Simulation summary

## threefold vacancy beside Sc and La in polar HfO2 at Δμ(O) = −2 eV
VASP (PBEsol, Makov-Payne) results
remark: Fermi level 2 eV below the conduction edge
defect formation energy: 2.35 eV